Relaxed structures from a DFT study of the reaction SiH3Cl* → SiH2Cl* + H* on Si-terminated tetragonal MoSi2(112) precovered with 5.6 I per nm²

They can include metastable forms and reference structures, such as a clean host or a free molecule. Learned potentials proposed many of the starting structures, and made any amorphous part.

A slab (I7Mo24Si60), relaxed in rev-vdW-DF2 with the first 48 atoms held:
91
Lattice="12.8556 0 0 -3.222 9.6417 0 0 0 27.5" pbc="T T F"
Si 3.178 3.18 6
Si 9.606 3.18 6
Si -0.039 6.394 6
Si 6.389 6.394 6
Si 3.172 9.608 6
Si 9.6 9.608 6
Si 5.609 2.397 6.673
Si 12.036 2.397 6.673
Si 2.392 5.611 6.673
Si 8.82 5.611 6.673
Si -0.825 8.825 6.673
Si 5.603 8.825 6.673
Mo 1.581 1.583 7.321
Mo 8.009 1.583 7.321
Mo 4.793 4.797 7.321
Mo 11.22 4.797 7.321
Mo 1.576 8.011 7.321
Mo 8.004 8.011 7.321
Si 3.982 0.769 7.968
Si 10.41 0.769 7.968
Si 0.765 3.983 7.968
Si 7.193 3.983 7.968
Si 3.977 7.197 7.968
Si 10.404 7.197 7.968
Si 3.196 3.199 8.641
Si 9.624 3.199 8.641
Si -0.02 6.413 8.641
Si 6.407 6.413 8.641
Si 3.191 9.627 8.641
Si 9.619 9.627 8.641
Mo 5.597 2.385 9.289
Mo 12.024 2.385 9.289
Mo 2.38 5.599 9.289
Mo 8.808 5.599 9.289
Mo -0.836 8.813 9.289
Mo 5.591 8.813 9.289
Si 1.57 1.571 9.937
Si 7.997 1.571 9.937
Si 4.781 4.785 9.937
Si 11.209 4.785 9.937
Si 1.564 7.999 9.937
Si 7.992 7.999 9.937
Si 4 0.787 10.609
Si 10.428 0.787 10.609
Si 0.784 4.001 10.609
Si 7.212 4.001 10.609
Si 3.995 7.215 10.609
Si 10.423 7.215 10.609
Mo 3.184 9.619 11.236
Mo 9.618 9.632 11.247
Mo 3.19 3.199 11.276
Mo 9.606 3.201 11.27
Mo -0.001 6.398 11.29
Mo 6.404 6.381 11.25
Si 5.557 2.413 11.859
Si 12.049 2.408 11.862
Si 2.375 5.625 11.92
Si 8.817 5.606 11.864
Si -0.819 8.824 11.864
Si 5.577 8.839 11.882
Si 8.106 1.534 12.636
Si 4.88 4.769 12.594
Si 1.563 1.58 12.671
Si 7.992 7.998 12.731
Si 1.648 8.051 12.659
Si 11.232 4.788 12.769
Mo 3.986 0.774 13.149
Mo 10.463 0.79 13.122
Mo 10.404 7.231 13.101
Mo 0.8 3.969 13.217
Mo 4.062 7.232 13.164
Mo 7.252 4.037 13.254
Si 6.44 6.367 13.812
Si -0.155 6.676 13.801
Si 9.577 9.565 13.829
Si 3.129 2.978 13.942
Si 9.662 3.127 13.855
Si 6.172 1.728 14.066
Si 3.063 5.289 14.301
Si -0.734 2.297 14.472
Si 9.156 5.514 14.461
Si 6.004 8.656 14.485
Si -0.973 9.071 14.503
Si 2.932 9.073 14.504
I 0.734 5.29 15.861
I 6.456 3.388 16.01
I 6.386 8.373 16.945
I 11.917 2.185 16.976
I 9.384 5.535 16.954
I 2.523 8.894 16.969
I -1.289 9.007 16.985
